Formula, System, Theory, Remark, ¹⁷O C_Q [MHz]
low-density amorphous InGaZnO4 (5.53 g/cm³), "O atom (bonded to 2 In and 1 Ga; 2.90 Å from the defect) at interstitial H (charge -1; as H on metal; nearest metals Ga at 1.5 Å, Ga at 2.5 Å, Zn at 2.8 Å, Ga at 3.3 Å and Ga at 3.4 Å)", HSE06 on r2SCAN geometries, such values missed their lab check; a learned potential made the glass; usually not the lowest form at this charge; includes a lasting rearrangement of the glass, 4.69